Computed values

TiNiGe [Pnma], +1.5% biaxial strain in (001), no Poisson relaxation; rev-vdW-DF2; strain energy: 6.440 meV atom⁻¹; average of the two in-plane principal stresses (tension taken as positive): 4.857 GPa
Sc3Si5 [P-62m]; r2SCAN; phonon contribution to the basal-plane electrical resistivity at 300 K: 40.00 uOhm cm; e-ph resistivity at 300 K (I ∥ c): 44.30 uOhm cm; λ: 0.509; mean free path le of conduction electrons at 300 K: 5.564 nm
Na2PbBr4 [Cmmm]; LDA; volume per atom: 28 Å3/atom
LiNbO3-type ZnTiO3, -3% [0001] uniaxial strain; r2SCAN; ε(0): 37 [expt.: unstrained ZnTiO3 (R-3): static permittivity = 21 (ceramic, at microwave frequency)]
B2PAs [P-4m2]; HSE06; calculated lowest direct band-gap energy E_dir: 2.031 eV
KMgVO4 [Cmcm]; MS1; volume per atom: 14 Å3/atom
Ti3Ru [Pm-3n]; HSE06; D(E) averaged from about 0.2 eV below to about 0.2 eV above EF: 0.786 states/eV per atom
YScSb [P4/nmm]; HSE06; volume per atom: 25 Å3/atom
MgOF [C2/m]; PBEsol; calculated lowest direct band-gap energy E_dir: 3.941 eV
Cs2SnBr3ClI2 [Fmm2]; PBEsol; formation energy: -1.3 eV/atom
PbCdSn2Te2Se2 [Pmmm]; r2SCAN (remark: doubtful: the cell and its end members may not have kept one structure); ΔE_mix vs. Pmmm PbCdSn2Se4 and Pmmm PbCdSn2Te4: 40.23 meV atom⁻¹
HgPb2I2Cl2 [Cm]; vdW-DF2; reciprocal of the direction-averaged inverse hole effective mass: 0.558 m0